Simulation summary

HSE06 predicts that orthorhombic Mn3Fe2Ni2 (space group No. 44) (at 20 GPa) (remark: doubtful: the run may have ended in a false, metastable or unconverged electronic or spin state) has an electronic density of states near the Fermi level (within about 0.2 eV) of 0.330 states/eV per atom, a spin polarisation near the Fermi level of -2.10 % and a highest spin moment of any atom of 3.446 Bohr magnetons.

HSE06 predicts that rhombohedral HfAl3C3Si (space group No. 160) has an electronic density of states near the Fermi level (within about 0.2 eV) of 0.385 states/eV per atom.

PBEsol+SOC gives Mn2CoAuSb2 (space group P-4m2) an electronic density of states near the Fermi level (within about 0.2 eV) of 0.305 states/eV per atom, a highest spin moment of any atom of 3.644 Bohr magnetons and a largest magnitude of the atomic orbital moment μL of 0.026 Bohr magnetons.

MS0 gives hexagonal Sc3Co2Al4 (space group No. 174) (FM state) an electronic density of states near the Fermi level (within about 0.2 eV) of 0.534 states/eV per atom, a spin polarisation near the Fermi level of -9.36 % and a highest spin moment of any atom of 0.745 Bohr magnetons.